First-principles data

compound  symmetry  case  theory  remark  result  observed
ordered Sc0.4Ga0.4Al0.2N  R3m  -  HISS  -  computed min. direct gap 4.119 eV  -
K2PBr5  I4mm  -  DFT-HSE06  -  computed min. direct gap 3.403 eV  -
TaLaPbSrO6  Cm  in the BaSrLaTaO6 lattice  WC  -  computed min. direct gap 3.289 eV  -
SnCa3Se4  P4/mmm  ε_biax = -1.6% in the (001) plane  HSEsol  -  computed min. direct gap 0.438 eV  -
SnZnCu2SeTe3  Cm  -  DFT-HSE06  doubtful  computed min. direct gap 0.568 eV  -
Cu2CaSnSSe3  Cm  -  DFT-r2SCAN  -  computed min. direct gap 0.759 eV  -
cubic TiS2  Fd-3m  -  LC-ωPBE  -  computed min. direct gap 4.368 eV  -
gallium(III) oxide  Pnma  -  DFT (LDA)  doubtful: the cells may differ in a second way, such as a distortion that only some of them made, so their differences needn't come from the stated change  computed min. direct gap 1.642 eV  Ga2O3 (β, C2/m): smallest direct gap 4.9 eV (ARPES)
TlLiNa2I4  Cmmm  -  DFT-HSE06  -  computed min. direct gap 4.063 eV  -
ordered In0.2Ga0.4Al0.4P  I-4m2  -  DFT-HSE06  -  computed min. direct gap 2.053 eV  -
ordered Mg0.5Zn0.5Te  P-4m2  ε_biax = +1% in the (100) plane  DFT-PBEsol  -  computed min. direct gap 1.427 eV  -
MgBaCO3F2  P63/m  -  HSE03  -  computed min. direct gap 7.552 eV  -
Sn2HgBeAs4  I-42m  -  DFT-HSE06  -  computed min. direct gap 0.443 eV; harmonic average of the effective mass of holes over crystal directions 0.094 m_e  -
Al3P2As  I-4m2  -  GW (G0W0 from PBE)  -  computed min. direct gap 2.591 eV  -
CdAuCuGeTe4  I-4  in the CuAuCdSiTe4 lattice  DFT-HSE06  -  computed min. direct gap 0.408 eV  -
CsH2I  Pmmn  (001) plane strained biaxially by +2.4%, remaining dimensions unchanged  DFT-PBEsol  -  computed min. direct gap 4.417 eV  -
BiMg2SbO6  R-3  -  EV93  -  computed min. direct gap 2.978 eV  -
cadmium oxide  Fm-3m  ε_biax = -1.2% in the (001) plane  HISS  -  computed min. direct gap 3.435 eV; total energy per atom referenced to zero strain 2.668 meV atom⁻¹; average in-plane normal stress (+ tensile, − compressive) -2.868 GPa  CdO (Fm-3m): smallest direct gap 2.22 eV (polycrystal, optical, degenerate n-type, annealed at 800 C, Burstein-shifted, photocurrent spectroscopy)
InHg2AgTe4  I-42m  -  DFT-HSE06  -  computed min. direct gap 0.432 eV  -
TiK2TeO6  Fm-3m  -  LDA+U  -  computed min. direct gap 1.649 eV  -
ordered Cd0.8Hg0.2S0.8Se0.2  R3m  -  optB86b-vdW  -  computed min. direct gap 0.332 eV  -
Al4NP2As  P-4m2  -  DFT-HSE06  -  computed min. direct gap 1.696 eV  -
magnesium hexafluorostannate  P312  -  DFT-HSE06  -  computed min. direct gap 7.692 eV  -
MgGa2Se2Te2  C2  -1% biaxial strain in the (100) plane  DFT-HSE06  -  computed min. direct gap 2.373 eV  -